- Lu₇Pd₂Te₂ (Imm2), geometry optimized at the r²SCAN level, axis convention a < c < b: DFT-PBEsol (ρ₀λ)_a, constant mean free path 12.3 ×10⁻¹⁶ Ω m², product of bulk resistivity and electron mean free path for current along b, with constant mean free path 107 ×10⁻¹⁶ Ω m², resistivity–mean free path product for transport along c, constant-λ approximation 79.8 ×10⁻¹⁶ Ω m², ρλ (constant λ, from direction-averaged σ) 29.1 ×10⁻¹⁶ Ω m²
- Ni₃Sn₄ (C2/m): DFT-HSE06 (remark: not checked against measurements) (ρλ)_xx along a, constant mean free path 20.0 ×10⁻¹⁶ Ω m², ρ·λ figure of merit along b (yy, constant mean free path) 10.1 ×10⁻¹⁶ Ω m², (ρλ)_zz, constant mean free path 16.7 ×10⁻¹⁶ Ω m², ρ·λ figure of merit, xz component (constant mean free path) 4.25 ×10⁻¹⁶ Ω m², orientation-averaged ρ₀λ figure of merit in the constant-mean-free-path approximation 13.9 ×10⁻¹⁶ Ω m²
- La₃Cd₂As₆ (C2/m), relaxed using the r2SCAN functional, b the shortest axis and a the longest: DFT-r2SCAN ρλ (constant λ, from direction-averaged σ) 36.5 ×10⁻¹⁶ Ω m²